Simulation summary

At the transition-state theory on r²SCAN+rVV10 level, the reaction Hf(NMe2)4 → Hf(NMe2)3* + NMe2* (Hf(NMe2)4 = tetrakis(dimethylamido)hafnium) at a full inhibitor layer of 1-hexyne (bound by BuCCH → C6H9* + ½ H2; 5.4 per nm²), less one molecule per cell, on bare W(110) slab (supercell area 1.48 nm², p_gas = 10 Pa) (remark: not checked against measurements; from a constrained structure, not a true saddle; the final products' energy is unknown; with estimated vibrations) shows a log₁₀ of the net reaction rate per surface site (s⁻¹) at 150 °C, side reactions ignored of -52.4, a log₁₀ of the net reaction rate per surface site (s⁻¹) at 250 °C, side reactions ignored of -43.8 and a log₁₀ of the net reaction rate per surface site (s⁻¹) at 350 °C, side reactions ignored of -37.8.

According to transition-state theory on optB88-vdW//r²SCAN+rVV10, the reaction HfCp(NMe2)3 → Hf(C5H5)(NMe2)2* + NMe2* (HfCp(NMe2)3 = (cyclopentadienyl)tris(dimethylamido)hafnium) at a full inhibitor layer of ethanethiol (bound by EtSH → C2H5S* + ½ H2; 6.3 per nm²), less one molecule per cell, on bare Ru(0001) (1.57 nm² cell, gas at 10 Pa) (remark: not checked against measurements; from a constrained structure, not a true saddle; the final products' energy is unknown; with estimated vibrations) has a log₁₀ of the net reaction rate per surface site (s⁻¹) at 150 °C, side reactions ignored of -51.1, a log₁₀ of the net reaction rate per surface site (s⁻¹) at 250 °C, side reactions ignored of -42.7 and a log₁₀ of the net reaction rate per surface site (s⁻¹) at 350 °C, side reactions ignored of -36.9.

According to transition-state theory on HSE06-D3(BJ)//r²SCAN+rVV10, the reaction butanal → butanal* (bound by its C and its O) on amorphous Al2O3 film surface with an areal OH density of 7.2/nm² (supercell area 1.11 nm², p_gas = 10 Pa) (remark: r2SCAN+rVV10 missed its lab check on sticking probabilities; includes a surface proton's move; one patch of a glass that a learned potential made; the product can fall back, so it assumes a further step that takes 1 s; the product is barely a minimum; the slab has a lower form; with estimated vibrations) has a log₁₀ of the net reaction rate per surface site (s⁻¹) at 150 °C, side reactions ignored of -8.8, a log₁₀ of the net reaction rate per surface site (s⁻¹) at 250 °C, side reactions ignored of -9.9, a log₁₀ of the net reaction rate per surface site (s⁻¹) at 350 °C, side reactions ignored of -10.7 and a log₁₀ of the net reaction rate per surface site (s⁻¹) at 450 °C, side reactions ignored of -11.3.

According to transition-state theory on ωB97M-V//r²SCAN+rVV10, the reaction O-H* + Hf(MeCp)2Me2 → O-Hf(MeCp)2Me* + CH4 (Hf(MeCp)2Me2 = dimethylbis(methylcyclopentadienyl)hafnium) at a full inhibitor layer of acetic acid (bound by AcOH + OH* → C2H3O2* + H2O; 6.7 per nm²), less one molecule per cell, on amorphous HfO2 with 6.7 OH per nm² (1.19 nm² cell, gas at 10 Pa) (remark: not checked against measurements; a surface atom is drawn up, over an unknown barrier; an unconfirmed saddle; one patch of a glass that a learned potential made; with estimated vibrations) has a log₁₀ of the net reaction rate per surface site (s⁻¹) at 150 °C, side reactions ignored of -9.5, a log₁₀ of the net reaction rate per surface site (s⁻¹) at 250 °C, side reactions ignored of -8.1 and a log₁₀ of the net reaction rate per surface site (s⁻¹) at 350 °C, side reactions ignored of -7.2.

At the transition-state theory on r²SCAN+rVV10 level, the reaction [C4H9O3P]H* + Ru(EtCp)(dmpd) → [C4H9O3P]Ru(EtCp)* + Hdmpd (Ru(EtCp)(dmpd) = (2,4-dimethylpentadienyl)(ethylcyclopentadienyl)ruthenium) at a full inhibitor layer of butylphosphonic acid (bound by BuPO3H2 + OH* → PC4H10O3* + H2O; 0.7 per nm²) on amorphous SiO2 with a methylated surface, used as a model of SiOCH, having 2.8 Si-CH3 and 1.4 OH per square nanometer (supercell area 1.45 nm², p_gas = 10 Pa) (remark: not checked against measurements; from a constrained structure, not a true saddle; one patch of a glass that a learned potential made; the slab may have a lower form; the top may be a constrained point on the way into the layer; with estimated vibrations) shows a log₁₀ of the net reaction rate per surface site (s⁻¹) at 150 °C, side reactions ignored of -11.7, a log₁₀ of the net reaction rate per surface site (s⁻¹) at 250 °C, side reactions ignored of -9.7 and a log₁₀ of the net reaction rate per surface site (s⁻¹) at 350 °C, side reactions ignored of -8.4.

According to transition-state theory on r²SCAN+rVV10, the reaction N-H* + HfCl4 → N-HfCl3* + HCl at a full inhibitor layer of butyltrihydroxysilane (bound by Si(nBu)(OH)3 + NH2* → SiC4H11O3* + NH3; 3.4 per nm²), less one molecule per cell, on a-Si3N4 with an areal density of 4.3 per nm² for NH2 and 4.3 per nm² for NH (supercell area 1.16 nm², p_gas = 10 Pa) (remark: not checked against measurements; an unconfirmed saddle; its edge-sharing tetrahedra may be unusually reactive; one patch of a glass that a learned potential made; the reference layer relaxed to a lower form; the separated products may be too high; the slab has a lower form; with estimated vibrations) has a log₁₀ of the net reaction rate per surface site (s⁻¹) at 150 °C, side reactions ignored of -10.7, a log₁₀ of the net reaction rate per surface site (s⁻¹) at 250 °C, side reactions ignored of -5.5 and a log₁₀ of the net reaction rate per surface site (s⁻¹) at 350 °C, side reactions ignored of -2.7.

At the transition-state theory on r²SCAN+rVV10 level, the reaction O-H* + RuCpEt(CO)2 → O-Ru(C5H5)(CO)2* + C2H6 (RuCpEt(CO)2 = dicarbonyl(cyclopentadienyl)(ethyl)ruthenium) on TiN(111) capped by 1 ML O in the next-layer N positions, with one in three O bearing H (supercell area 0.93 nm², p_gas = 10 Pa) (remark: this method missed its lab check on sticking probabilities; a structure isn't fully relaxed; with estimated vibrations) shows a log₁₀ of the net reaction rate per surface site (s⁻¹) at 150 °C, side reactions ignored of -24.3, a log₁₀ of the net reaction rate per surface site (s⁻¹) at 250 °C, side reactions ignored of -20.2, a log₁₀ of the net reaction rate per surface site (s⁻¹) at 350 °C, side reactions ignored of -17.4 and a log₁₀ of the net reaction rate per surface site (s⁻¹) at 450 °C, side reactions ignored of -15.3.

According to transition-state theory on r²SCAN+rVV10, the reaction [C4H9O3P]H* + Hf(OtBu)4 → [C4H9O3P]Hf(OtBu)3* + tBuOH (Hf(OtBu)4 = tetrakis(tert-butoxo)hafnium) at a full inhibitor layer of butylphosphonic acid (bound by BuPO3H2 → PC4H10O3* + ½ H2; 5.4 per nm²), less one molecule per cell, on bare Cu(111) (1.48 nm² cell, gas at 10 Pa) (remark: not checked against measurements; a chelated product may be lower; a higher saddle may lie on the way; a product has no bond to the surface, and might desorb; an unconfirmed saddle; the reference layer relaxed to a lower form; the separated products may be too high; with estimated vibrations) has a log₁₀ of the net reaction rate per surface site (s⁻¹) at 150 °C, side reactions ignored of -30.2, a log₁₀ of the net reaction rate per surface site (s⁻¹) at 250 °C, side reactions ignored of -25.3 and a log₁₀ of the net reaction rate per surface site (s⁻¹) at 350 °C, side reactions ignored of -21.9.

According to transition-state theory on r²SCAN+rVV10, the reaction O-[C4H12NSi]* + HfCl4 → O-HfCl3* + [C4H12NSi]Cl* at a full inhibitor layer of bis(dimethylamino)dimethylsilane (bound by SiMe2(NMe2)2 + H* → SiC4H12N* + C2H7N; 2.3 per nm²), less one molecule per cell, on hydroxylated monoclinic ZrO2(-111) with 4.5 bridging OH nm⁻² (supercell area 1.33 nm², p_gas = 10 Pa) (remark: not checked against measurements; the product can fall back, so it assumes a further step that takes 1 s; with estimated vibrations) has a log₁₀ of the net reaction rate per surface site (s⁻¹) at 150 °C, side reactions ignored of -17.2, a log₁₀ of the net reaction rate per surface site (s⁻¹) at 250 °C, side reactions ignored of -13.8 and a log₁₀ of the net reaction rate per surface site (s⁻¹) at 350 °C, side reactions ignored of -11.6.

According to transition-state theory on rev-vdW-DF2//r²SCAN+rVV10, the reaction HfCl4 → HfCl3* + Cl* at a full inhibitor layer of aniline (bound by aniline + OH* → C6H6N* + H2O; 4.2 per nm²), less one molecule per cell, on Cu2O(100) with 5.6 bridging OH per nm² (a model of copper's native oxide) (1.43 nm² cell, gas at 10 Pa) (remark: not checked against measurements; a lower path may exist; from a constrained structure, not a true saddle; the product can fall back, so it assumes a further step that takes 1 s; the top may be a constrained point on the way into the layer; with estimated vibrations) has a log₁₀ of the net reaction rate per surface site (s⁻¹) at 150 °C, side reactions ignored of 3.7, a log₁₀ of the net reaction rate per surface site (s⁻¹) at 250 °C, side reactions ignored of 1.8 and a log₁₀ of the net reaction rate per surface site (s⁻¹) at 350 °C, side reactions ignored of -0.4.

At the transition-state theory on r²SCAN+rVV10 level, the reaction O-H* + SnCl4 → O-SnCl3* + HCl on amorphous Si2N2O with 1.7 NH2, 3.4 OH and 3.4 NH per nm² (1.18 nm² cell, gas at 10 Pa) (remark: this method missed its lab check on sticking probabilities; its edge-sharing tetrahedra may be unusually reactive; one patch of a glass that a learned potential made; the slab has a lower form; with estimated vibrations) shows a log₁₀ of the net reaction rate per surface site (s⁻¹) at 150 °C, side reactions ignored of 2.1, a log₁₀ of the net reaction rate per surface site (s⁻¹) at 250 °C, side reactions ignored of 2.1, a log₁₀ of the net reaction rate per surface site (s⁻¹) at 350 °C, side reactions ignored of 1.4 and a log₁₀ of the net reaction rate per surface site (s⁻¹) at 450 °C, side reactions ignored of 1.0.

At the transition-state theory on rev-vdW-DF2//r²SCAN+rVV10 level, the reaction MoO2Cl2 → MoOCl2* + O* at a full inhibitor layer of ethanol (bound by EtOH → C2H5O* + ½ H2; 5.9 per nm²) on bare Mo(110) slab (supercell area 1.54 nm², p_gas = 10 Pa) (remark: not checked against measurements; from a constrained structure, not a true saddle; the adsorbed precursor is ionized, so this holds only at about one per cell; the inhibitors move aside, over an unknown barrier; the rate leaves out the wait in a deeper state, so may be far too fast; the top may be a constrained point on the way into the layer; with estimated vibrations) shows a log₁₀ of the net reaction rate per surface site (s⁻¹) at 250 °C, side reactions ignored of 3.9, a log₁₀ of the net reaction rate per surface site (s⁻¹) at 400 °C, side reactions ignored of 3.2 and a log₁₀ of the net reaction rate per surface site (s⁻¹) at 550 °C, side reactions ignored of 2.6.